Computed values

Crystal, System, Functional, Remark, ⁷¹Ga NMR quadrupolar coupling parameter C_Q [MHz], Asymmetry parameter of the nuclear quadrupole interaction
a-InGaZnO4 obtained at a quenching rate of 3 K ps⁻¹, "Ga atom (neighbours O at 1.81, 1.83 and 1.89 Å; H at 1.65 Å; nearest metal Zn at 3.04 Å; 1.65 Å from the defect) at an O vacancy holding one H (charge +1; as H on metal; the missing O was bonded to 2 In and 1 Ga; nearest metals Ga at 1.9 Å, In at 2.0 Å, In at 2.4 Å, Ga at 3.3 Å and Zn at 3.4 Å)", DFT-r2SCAN, such values missed their lab check; a learned potential made the glass, -13.5, 0.48